According to r²SCAN+rVV10, CdIn2SnP4 (I-4, #82) has a binding energy of a hydrogen-like donor of 6.0 meV, an orbital radius of a hydrogen-like donor of 92.7 Å and a static permittivity that screens a point charge of 13.0.
According to r2SCAN, TlSbO4 (P2/c) has a binding energy of a hydrogen-like donor of 14.05 meV, an orbital radius of a hydrogen-like donor of 33.9 Å and a static permittivity that screens a point charge of 15.0.
According to r2SCAN, KBaZrTaO6 (F-43m) has a binding energy of a hydrogen-like donor of 3.3 meV, an orbital radius of a hydrogen-like donor of 32.2 Å and a static permittivity that screens a point charge of 66.2.
At the r²SCAN+rVV10 level, LiSrAs (Pnma, #62) shows a binding energy of a hydrogen-like donor of 34.0 meV, an orbital radius of a hydrogen-like donor of 12.2 Å and a static permittivity that screens a point charge of 16.9.
At the r2SCAN level, SrPbIn2Ge8N14 (P3) shows a binding energy of a hydrogen-like donor of 3.4 meV, an orbital radius of a hydrogen-like donor of 57.3 Å and a static permittivity that screens a point charge of 37.7.
At the r2SCAN level, LiIn5Se8 (R-3m, #166) shows a binding energy of a hydrogen-like donor of 3.6 meV, an orbital radius of a hydrogen-like donor of 118.0 Å and a static permittivity that screens a point charge of 16.8.
According to r2SCAN, Zr3N4 (Fd-3m) has a binding energy of a hydrogen-like donor of 0.8 meV, an orbital radius of a hydrogen-like donor of 103.5 Å and a static permittivity that screens a point charge of 88.4.
According to r2SCAN, Mg2CdZn2S5 (I-4m2) has a binding energy of a hydrogen-like donor of 58.6 meV, an orbital radius of a hydrogen-like donor of 15.9 Å and a static permittivity that screens a point charge of 7.7.
At the PBEsol level, SrMgCdP2 (P2_1/m, #11) shows a binding energy of a hydrogen-like donor of 38.8 meV, an orbital radius of a hydrogen-like donor of 10.2 Å and a static permittivity that screens a point charge of 16.6.
According to r2SCAN, HgZn3Si4As8 (P2221) has a binding energy of a hydrogen-like donor of 5.7 meV, an orbital radius of a hydrogen-like donor of 88.4 Å and a static permittivity that screens a point charge of 14.2.
According to r2SCAN, CdGa2SiAs4 (I-42m, #121) has a binding energy of a hydrogen-like donor of 4.2 meV, an orbital radius of a hydrogen-like donor of 121.0 Å and a static permittivity that screens a point charge of 14.2.
According to r²SCAN+rVV10, BeGa2Te4 (I-4, #82) has a binding energy of a hydrogen-like donor of 54.6 meV, an orbital radius of a hydrogen-like donor of 11.4 Å and a static permittivity that screens a point charge of 11.3.
According to r2SCAN, LiCa4YMg2S8 (C2/m, #12) has a binding energy of a hydrogen-like donor of 40.3 meV, an orbital radius of a hydrogen-like donor of 11.7 Å and a static permittivity that screens a point charge of 15.2.
At the r2SCAN level, CaAl2As2 (P6_3/mmc, #194) shows a binding energy of a hydrogen-like donor of 44.6 meV, an orbital radius of a hydrogen-like donor of 10.3 Å and a static permittivity that screens a point charge of 14.4.
At the r²SCAN+rVV10 level, indium sesquiselenide (In2Se3) (Fddd, #70) shows a binding energy of a hydrogen-like donor of 13.9 meV, an orbital radius of a hydrogen-like donor of 13.6 Å and a static permittivity that screens a point charge of 34.4.
At the r2SCAN level, Na2GeTeO6 (R3, #146) shows a binding energy of a hydrogen-like donor of 159.76 meV, an orbital radius of a hydrogen-like donor of 6.3 Å and a static permittivity that screens a point charge of 7.5.